DFT results

With PBEsol, we obtain for a single Mo atom adsorbed on the H-passivated Si(100)-2×1 surface with one H per dimer atom (remark: the same calculation in r2SCAN+rVV10 missed its lab check on barriers; the adatom is metastable, as it's lower once it enters or rearranges the surface; it may sink or react before it hops; it lies within the top layers, so is no ordinary adatom; it has partly or wholly broken a bond of the surface; assumes that the spin changes freely along the path) a surface migration energy by the hopping mechanism, second easiest direction of 1.774 eV.